Calculated properties

B3LYP-D4/C-PCM with 12 explicit outer waters gives [Mn(NH3)2(H2O)4]³⁺(aq) (octahedrally coordinated, four unpaired electrons, S = 2) an average bond distance between manganese and ammine nitrogen of 2.027 Å, an average manganese–water bond length of 2.107 Å, a number of hydrogen bonds donated to outer-sphere water molecules of 12 and a number of hydrogen bonds accepted from outer-sphere water molecules of 3.
B3LYP-D4/C-PCM with 12 explicit outer waters gives aqueous [Mn(NH3)(H2O)5]³⁺ (octahedral, quintet) an average bond distance between manganese and ammine nitrogen of 2.015 Å, an average manganese–water bond length of 2.067 Å, a number of hydrogen bonds donated to outer-sphere water molecules of 11 and a number of hydrogen bonds accepted from outer-sphere water molecules of 2.
B3LYP-D4/C-PCM with 12 explicit outer waters gives [Mn(NH3)(H2O)5]2+ (solvent: water) (spin-5/2 octahedral complex) an average bond distance between manganese and ammine nitrogen of 2.246 Å, an average manganese–water bond length of 2.244 Å, a number of hydrogen bonds donated to outer-sphere water molecules of 10 and a number of hydrogen bonds accepted from outer-sphere water molecules of 3.